Calculated properties

Crystal  System  Theory  ZPE correction to E$_a$ (from the adsorbed state) [eV]
(101) surface of α-cristobalite SiO$_2$ with 4.9 F/nm²  etch step (*O)2SiF2 + Cl(g) → (*O)SiClF2 + *O• (Cl• breaking the Si-O back bond, from the Si side; once the site has reacted with 1 HF), surface unit cell of 1.63 nm²  r2SCAN+rVV10  -0.05